Calculated properties

Cu (copper) in Fm-3m, cubic, Mg impurity on the (111) surface, top-layer Mg_Cu substitution at the foot of the A step, unreconstructed (557) vicinal with 12.4 Å wide terraces, 1 Mg per 7.6 Å of step
functional: DFT-PBEsol
vertical distance above the unrelaxed step edge: -1.62 Å
signed horizontal distance from the ideal, unrelaxed step edge (downhill positive): 1.59 Å
d_min(Mg-Cu): 2.53 Å